DFT results

KrF2 [I4/mmm], at 4 GPa; rVV10; average volume per atom: 15.7 Å3/atom
RuPt3Al4 [P4/mmm]; r2SCAN; C33: 240.7 GPa; C44: 102.2 GPa; Poisson's ratio (Voigt–Reuss–Hill average): 0.338; polycrystalline longitudinal sound velocity: 5.169 km s⁻¹; polycrystalline transverse sound velocity: 2.559 km s⁻¹; Debye temperature from elastic wave velocities: 354.7 K
MgBeMn2Te4 [Cm], ε_[010] = +1.5%, uniaxial; HSE06; directionally averaged hole effective mass (harmonic mean): 0.545 mₑ; maximum site-projected spin moment: 4.490 μ_B
CsYCdCl6 [P312]; MACE-MPA-0 (machine-learned potential); formation energy: -2.00 eV/atom
BeCu2GeS4 [I-4]; PBEsol; calculated minimum vertical band gap: 1.047 eV
MnNbSe3 [P21/m]; HSE06; maximum site-projected spin moment: 4.064 μ_B
Cr4TlGa [P4/nmm]; PBEsol (remark: doubtful); formation energy: 0.25 eV/atom
Ti2PdNi3Al2 [P3m1]; vdW-DF2; electronic density of states near the Fermi level (within about 0.2 eV): 0.752 states/eV per atom
tetragonal W5Si3, +1.6% biaxial strain parallel to (110); BLYP; electronic density of states near the Fermi level (within about 0.4 eV): 0.606 states/eV per atom
Y2HfN2S2 [I4/mmm]; r2SCAN; directionally averaged hole effective mass (harmonic mean): 0.361 mₑ
ordered Mg2Sn0.5Si0.5O4 [P3m1]; rigid-ion Morse (force field); lowest Γ-point phonon frequency excluding acoustic modes (imaginary reported as negative): -64.81 cm-1
TaNbCo3Al3 [P4mm], biaxially strained by +2% in the (001) plane, cell otherwise fixed; SCAN (remark: doubtful: the average over energy may be far from the value at the Fermi level itself, and can even change the other way); electronic density of states near the Fermi level (within about 0.2 eV): 0.834 states/eV per atom
SnS2, sheet; HSE06@PBE; electron affinity (EA): 4.93 eV
FePt3 [I4/mmm], -1.5% biaxial strain parallel to (001); HSE12s; net magnetic moment μ: 1.23 μB/atom; vs experiment: unstrained FePt3 (disordered, Fm-3m): saturation moment per atom = 1 μB (disordered by plastic deformation, 24.9 at.% Fe)
Ga3PBiSb [P3m1]; PET-OMat-S (machine-learned potential); lowest Γ-point phonon frequency excluding acoustic modes (imaginary reported as negative): 32.53 cm-1
Pb3Se4 [Pbam]; PBEsol; average volume per atom: 27.9 Å3/atom
V2CrMn [Fm-3m]; r2SCAN; average volume per atom: 11.9 Å3/atom
AuCo2Sn2 [Pmma]; LDA; electronic density of states near the Fermi level (within about 0.2 eV): 0.781 states/eV per atom; maximum site-projected spin moment: 0.000 μ_B
SrPtP6 [C2/m]; PET-OMat-S (machine-learned potential); arithmetic mean of the Voigt and Reuss shear moduli: 23.90 GPa; E_Hill: 60.71 GPa; Poisson's ratio (Voigt–Reuss–Hill average): 0.270; polycrystalline longitudinal sound velocity: 4.179 km s⁻¹; polycrystalline transverse sound velocity: 2.346 km s⁻¹; Debye temperature from elastic wave velocities: 275.8 K
ordered MoS0.5Te1.5 [P3m1], biaxially strained by +3% in the (0001) plane, cell otherwise fixed; vdW-DF-cx; calculated Eg: 0.00 eV
Ti2SnPtS8 [P2/m], +0.5% biaxial strain in the (001) plane; r2SCAN+D3(BJ); longest Sn–X distance (X = first-shell neighbor): 2.572 Å; strain along the (001) plane normal: -0.451 %
Ni3In [Pm-3m], +5.4% shear strain between [110] and [001]; PBEsol; net magnetic moment μ: 0.17 μB/atom
W4AuGeC2 [P-6m2]; HSE06; electronic density of states near the Fermi level (within about 0.2 eV): 0.410 states/eV per atom; arithmetic mean of the Voigt and Reuss shear moduli: 92.85 GPa; E_Hill: 249.1 GPa; C11: 384.5 GPa; C12: 164.7 GPa; C13: 224.1 GPa
BaAl2TiO6 [R-3], R-3 order with 67% unlike pairs; r2SCAN; average volume per atom: 13.5 Å3/atom